Computed values

compound  space group  system  theory  remark  result
trigonal Zr2CN4  P-3m1, #164  -  HSE06  -  calculated bandgap energy 3.05 eV
Rh3CuNi4  P4/mmm  -  PBEsol  -  transverse wave speed c_T in a polycrystalline solid 3.145 km/s; θ_D^el 460.7 K
trigonal BaLaCd2Sn2  P-3m1, #164  -  r2SCAN  doubtful: it relaxed to a cell whose proportions differ from the given one's by over 8%  phonon-limited in-plane resistivity ρ_ab at 300 K 86.86 micro-ohm cm; phonon contribution to the c-axis resistivity at 300 K 757.6 micro-ohm cm; λ_e-ph 0.481; electron mean free path at 300 K 2.998 nm
trigonal VTaP2  P-3m1, #164  -  r2SCAN  -  (ρλ)_c 17.46 10⁻¹⁶ Ω m²
Sn3Si7  I-4m2  -0.5% biaxial strain in the (001) plane  MS1  -  average volume per atom 23.8 Å^3/atom
hexagonal SnMoTe4  P-6m2, #187  -  r2SCAN  doubtful: it includes the strain energy of another functional's geometry  formation energy -0.06 eV atom⁻¹
tetragonal Pb3SnTe4  P4/mmm, #123  -  MS2  -  calculated smallest direct gap 0.346 eV
monoclinic Hf2ZrTiSe8  C2/m, #12  -  vdW-DF-C09  doubtful: the gap is so narrow that the bands may be crossed or inverted  calculated bandgap energy 0.11 eV
GaAl3P2Sb2  R3m  +2.4% shear strain between [11-20] and [1-100]  r2SCAN  without LO-TO splitting  highest optical phonon frequency at Γ 435 1/cm
monoclinic SrO4  P2/m, #10  -  rVV10  -  ρ 3.371 g/cm^3; ⟨d_NN⟩ 1.621 Å; lattice constant a 3.484 Å; lattice parameter b 3.529 Å; c-axis length 6.084 Å; lattice angle β of the conventional cell 93.36 deg
monoclinic Ti6Al2InN3  C2/m, #12  -  r2SCAN  -  formation energy -1.21 eV atom⁻¹
hexagonal BaPt3Ge2  P6/mmm, #191  -  LDA  doubtful  N(E) within ~0.2 eV of E_F 0.609 states/eV per atom